{"formula": "a free-standing (010) film of 6 cation layers cut from antipolar orthorhombic (Pbca) Hf0.5Zr0.5O2", "case": "indexed on a 10.0 × 5.2 × 5.1 Å cell, Hf and Zr in alternate planes, in-plane lattice relaxed, with areas as cut, bare", "xc": "PBEsol in Quantum ESPRESSO on r2SCAN+rVV10 geometries", "remark": "not checked against measurements", "E_surf (mean of both faces) [J/m²]": 1.67}